DFT results

At the LAK with a full core hole on r2SCAN geometries level, an O atom (neighbours Ga at 1.84 Å (which has 4 O), Zn at 1.98 Å (4 O), Zn at 2.15 Å (4 O), In at 2.20 Å (5 O)) in amorphous InGaZnO$_{4}$ cooled from the melt at 270 K/ps (defect-free, quenched sample 2, 1 eV broadening, energy scale calibrated to ZnO's measured peak) (remark: such values missed their lab check; a learned potential made the glass) shows an E$_{onset}$ (O K-edge, σ = 0.25 Mb) of 532.12 eV, a spectral centroid E$_{c}$ of the oxygen K-edge absorption in the range 528 to 548 eV of 538.74 eV, a 1st peak energy in O K-XANES (of 3 peaks) of 534.0 eV, an energy of the 2nd of 3 maxima in the oxygen K-edge X-ray absorption spectrum of 537.8 eV and an energy of the 3rd of 3 peaks in the O K-edge XAS spectrum of 543.2 eV.